DFT results

| compound | space group | system | theory | volume per atom [Å3/atom] |
|---|---|---|---|---|
| Ca6PAsCl6 | P4/mmm, tetragonal | - | DFT (PBE) | 27.1 |
| WMoN2 | Pmm2 | -1.5% uniaxial strain along [100] | DFT (r2SCAN) | 10.1 |
| MnFe2CoNi8 | Pmm2, orthorhombic | uniaxially strained by -1.2% along [010] | MEAM (force field) | 11.2 |
| SrCaZrTiO6 | P4/n, tetragonal | - | PET-OMat-S (machine-learned potential) | 12.8 |